Computed values

Task: estimate the r2SCAN+rVV10 result for FrGdPo2 (space group R-3m).
Answer: magnitude of the Gd spin magnetic moment with spin-orbit coupling 7.02 μB

Task: estimate the r2SCAN+U+rVV10 result for TlCrH<sub>2</sub>Cl<sub>8</sub> (space group P-1).
Answer: magnitude of the Cr spin magnetic moment with spin-orbit coupling 2.72 μB

Q: What does r2SCAN+rVV10 give for CsCeHgS<sub>3</sub> (space group Cmcm)?
A: The magnitude of the Ce spin magnetic moment with spin-orbit coupling is 0.99 μB.

Task: estimate the r2SCAN+rVV10 result for Rb<sub>2</sub>AgYbCl<sub>6</sub> (space group Fm-3m).
Answer: magnitude of the Yb spin magnetic moment with spin-orbit coupling 0.70 μB

Q: What does r2SCAN+U give for Tl<sub>2</sub>MnCr<sub>3</sub>F<sub>12</sub> (space group R-3m)?
A: The magnitude of the Mn spin magnetic moment with spin-orbit coupling is 4.25 μB, the magnitude of the Cr spin magnetic moment with spin-orbit coupling is 2.67 μB and the total spin moment M<sub>spin</sub> with spin–orbit coupling (SOC) is 5.00 μB per formula unit.

Q: What does r2SCAN+U give for Cs<sub>2</sub>U<sub>3</sub>(HPO<sub>3</sub>)<sub>4</sub>(PO<sub>4</sub>)<sub>2</sub> (space group C2/m)?
A: The magnitude of the U spin magnetic moment with spin-orbit coupling is 1.60 μB and the total spin moment M<sub>spin</sub> with spin–orbit coupling (SOC) is 5.68 μB per formula unit.

Task: estimate the r²SCAN result for Am4NiCu3 (space group Pm).
Answer: magnitude of the Am spin magnetic moment with spin-orbit coupling 6.20 μB, magnitude of the Ni spin magnetic moment with spin-orbit coupling 0.26 μB and total spin moment M<sub>spin</sub> with spin–orbit coupling (SOC) 27.84 μB per formula unit

Task: estimate the r2SCAN+rVV10 result for K2Rh2NpSe6 (space group C2/m).
Answer: magnitude of the Np spin magnetic moment with spin-orbit coupling 2.87 μB

Task: estimate the r²SCAN result for Cr<sub>6</sub>RuIr<sub>5</sub> (space group Immm).
Answer: magnitude of the Cr spin magnetic moment with spin-orbit coupling 2.62 μB

Q: What does r²SCAN give for Li<sub>3</sub>Mn<sub>2</sub>HfSe<sub>6</sub> (space group C2/m)?
A: The magnitude of the Mn spin magnetic moment with spin-orbit coupling is 4.23 μB and the total spin moment M<sub>spin</sub> with spin–orbit coupling (SOC) is 9.00 μB per formula unit.

Task: estimate the r²SCAN result for Mn<sub>2</sub>RhPt<sub>9</sub> (space group P4/mmm).
Answer: magnitude of the Mn spin magnetic moment with spin-orbit coupling 4.09 μB and magnitude of the Rh spin magnetic moment with spin-orbit coupling 0.99 μB

Q: What does r²SCAN give for Ti<sub>2</sub>NiPtGa<sub>2</sub> (space group P-6m2)?
A: The magnitude of the Ti spin magnetic moment with spin-orbit coupling is 0.43 μB.

Q: What does r²SCAN give for BiCmO3 (space group C2/m)?
A: The size of the spin moment μ<sub>S</sub> per curium atom with spin-orbit interaction included is 6.23 μB.

Q: What does r²SCAN give for W<sub>2</sub>CoRh (space group I4/mmm)?
A: The magnitude of the Co spin magnetic moment with spin-orbit coupling is 0.96 μB.

Task: estimate the r²SCAN result for CeCuPb (space group P6<sub>3</sub>/mmc).
Answer: magnitude of the Ce spin magnetic moment with spin-orbit coupling 1.06 μB

Task: estimate the r²SCAN result for VAu<sub>3</sub> (space group P4/nmm).
Answer: magnitude of the V spin magnetic moment with spin-orbit coupling 1.90 μB

Q: What does r²SCAN give for Ba2PdIrO6 (space group I4/m)?
A: The magnitude of the Ir spin magnetic moment with spin-orbit coupling is 0.91 μB and the magnitude of the O spin magnetic moment with spin-orbit coupling is 0.15 μB.

Q: What does r²SCAN give for ZrCoAu (space group Cmcm)?
A: The magnitude of the Co spin magnetic moment with spin-orbit coupling is 1.30 μB.

Q: What does r²SCAN give for LiCrHfS<sub>4</sub> (space group Imma)?
A: The magnitude of the Cr spin magnetic moment with spin-orbit coupling is 2.78 μB.

Q: What does r²SCAN give for Hf2CoNi (space group Fm-3m)?
A: The magnitude of the Hf spin magnetic moment with spin-orbit coupling is 0.15 μB, the magnitude of the Co spin magnetic moment with spin-orbit coupling is 1.39 μB, the magnitude of the Ni spin magnetic moment with spin-orbit coupling is 0.32 μB and the total spin moment M<sub>spin</sub> with spin–orbit coupling (SOC) is 0.44 μB per formula unit.

Task: estimate the r²SCAN result for CoPd<sub>9</sub>Au<sub>2</sub> (space group P4/mmm).
Answer: magnitude of the Co spin magnetic moment with spin-orbit coupling 2.35 μB and total spin moment M<sub>spin</sub> with spin–orbit coupling (SOC) 4.44 μB per formula unit

Q: What does r²SCAN give for Li<sub>2</sub>PaO<sub>3</sub> (space group Cmmm)?
A: The magnitude of the Pa spin magnetic moment with spin-orbit coupling is 0.70 μB.

Q: What does r²SCAN give for BaPa<sub>2</sub>F<sub>11</sub> (space group Ibam)?
A: The magnitude of the Pa spin magnetic moment with spin-orbit coupling is 0.34 μB and the total spin moment M<sub>spin</sub> with spin–orbit coupling (SOC) is 0.85 μB per formula unit.

Task: estimate the r2SCAN+rVV10 result for InCr<sub>2</sub>Te<sub>4</sub> (space group Fd-3m).
Answer: magnitude of the Cr spin magnetic moment with spin-orbit coupling 3.43 μB and total spin moment M<sub>spin</sub> with spin–orbit coupling (SOC) 6.78 μB per formula unit